| formula | space group | theory | elastic shear modulus [GPa] | Young's modulus E [GPa] |
|---|---|---|---|---|
| Na5ICl4 | R-3m | r2SCAN meta-GGA | 15 | 38 |